First-principles data

DFT-r2SCAN run on cubic Cu [Fm-3m], Li_Cu at the (111) extrinsic stacking fault finished: Bader charge of Li (on the site nearest the fault plane) = 0.84 e, distance from Li to its nearest atom (on the site nearest the fault plane) = 2.538 Å, Bader charge of Li (far from the fault) = 0.84 e, distance from Li to its nearest atom (far from the fault) = 2.539 Å, relaxation volume (far from the fault) = 0.4 Å³
DFT-r2SCAN run on orthorhombic NiSi [Pnma], vacancy-mediated migration of Li, on Si's site, paired with a vacancy of Si, axes b < a < c finished: Bader charge of Li (in the lowest state) = 0.84 e, magnetic moment of Li (in the lowest state) = 0.0 μB, relaxation volume (in the lowest state) = -6.6 Å³, shortest Li-Ni distance (in the lowest state) = 2.39 Å, shortest Li-Si distance (in the lowest state) = 2.64 Å
DFT-r2SCAN run on cubic TaC [Fm-3m], vacancy-mediated migration of Li, on Ta's site, paired with a vacancy of Ta finished: Bader charge of Li (in the lowest state) = 0.88 e, magnetic moment of Li (in the lowest state) = 0.0 μB, relaxation volume (in the lowest state) = -3.9 Å³, shortest Li-C distance (in the lowest state) = 2.26 Å
DFT-r2SCAN run on RuAl [Pm-3m], Li on Ru's site finished: Bader charge of Li = 0.83 e, magnetic moment of Li = 0.0 μB, relaxation volume = 1.5 Å³, shortest Li-Al distance = 2.66 Å, shortest Li-Ru distance = 2.94 Å
r2SCAN+rVV10 run on one Li atom on free-standing monolayer 1T-PtS2 with one S vacancy in the upper face, where it lands from below finished: Bader charge of Li = 0.91 e, Hirshfeld moment of Li = 0.00 μB, net spin moment = 1 μB, shortest Li-S distance = 2.44 Å, shortest Li-Pt distance = 2.62 Å
DFT-r2SCAN run on cubic InP [F-43m], Li occupying an interstitial site at an APB on the (110) plane, after sliding sideways from the ideal structure, charge +1 finished: Bader charge of Li (on the lowest site in the fault) = 0.87 e, distance from Li to its nearest atom (on the lowest site in the fault) = 2.508 Å, Bader charge of Li (far from the fault) = 0.87 e, distance from Li to its nearest atom (far from the fault) = 2.506 Å
r2SCAN+rVV10 run on single Li atom on freestanding 1H-MoSe₂ monolayer with one Se vacancy in the top Se layer, where it lands from below finished: Bader charge of Li = 0.90 e, Hirshfeld moment of Li = 0.00 μB, net spin moment = 1 μB, shortest Li-Se distance = 2.47 Å
DFT-r2SCAN run on surplus Li atom in BPSG with three B and two P atoms per 14 Si atoms, charge +1, mean over cells (remark: the glass is a bond-switching model) finished: Bader charge of Li (at the transition state of migration) = 0.92 e, net spin moment (at the transition state of migration) = 0 μB, distance from Li to its nearest atom (at the transition state of migration) = 1.95 Å, strain energy of the glass (at the transition state of migration) = 0.69 eV
DFT-r2SCAN run on cubic SiC [F-43m], Li interstitial at an extrinsic (111) SF, charge +1 finished: Bader charge of Li (on the lowest site in or beside the fault) = 0.81 e, distance from Li to its nearest atom (on the lowest site in or beside the fault) = 1.889 Å, Bader charge of Li (far from the fault) = 0.81 e, distance from Li to its nearest atom (far from the fault) = 1.89 Å
DFT-r2SCAN run on interstitial Li solute atom in hydrogenated amorphous silicon carbonitride SiCN:H (21% H), charge 0, mean over cells' lowest sites (remark: the glass is a bond-switching model; the guest binds to a flaw of the glass in some cells; charge or spin leaves the guest in some cells) finished: Bader charge of Li = 0.89 e, net spin moment = 1 μB
DFT-r2SCAN run on an extra Li atom in porous organosilicate glass (SiCOH) with two methyl groups to three Si, charge 0, mean over cells' lowest sites (remark: the glass is a bond-switching model) finished: Bader charge of Li = 0.30 e, net spin moment = 1 μB
r2SCAN+rVV10 run on one Li atom on free-standing monolayer 1H-MoS2 with one S vacancy in the upper face, at 2% biaxial tension, where it lands from above finished: Bader charge of Li = 0.91 e, Hirshfeld moment of Li = 0.01 μB, net spin moment = 1 μB, shortest Li-S distance = 2.59 Å, shortest Li-Mo distance = 2.95 Å
DFT-r2SCAN run on Ru [P63/mmc], Li on Ru's site at the I2 stacking fault on (0001) finished: Bader charge of Li (on the site nearest the fault plane) = 0.84 e, distance from Li to its nearest atom (on the site nearest the fault plane) = 2.7 Å, Bader charge of Li (far from the fault) = 0.83 e, distance from Li to its nearest atom (far from the fault) = 2.653 Å, relaxation volume (far from the fault) = -1.2 Å³
DFT-r2SCAN run on additional lithium atom in the amorphous Al₂SiO₅ matrix, charge +1, mean over cells (remark: a learned potential made the glass) finished: Bader charge of Li (at the transition state of migration) = 0.91 e, net spin moment (at the transition state of migration) = 0 μB, distance from Li to its nearest atom (at the transition state of migration) = 1.84 Å, strain energy of the glass (at the transition state of migration) = 0.96 eV
DFT-r2SCAN run on an extra Li atom in amorphous LaAlO3, charge +1, mean over cells' lowest sites (remark: a learned potential made the glass) finished: Bader charge of Li = 0.89 e, net spin moment = 0 μB
DFT-r2SCAN run on an extra Li atom in amorphous SiOCN with 11% H, charge 0, mean over cells (remark: the glass is a bond-switching model; charge or spin leaves the guest in some cells) finished: Bader charge of Li (at the start of migration) = 0.91 e, net spin moment (at the start of migration) = 1 μB, distance from Li to its nearest atom (at the start of migration) = 1.88 Å, strain energy of the glass (at the start of migration) = 3.37 eV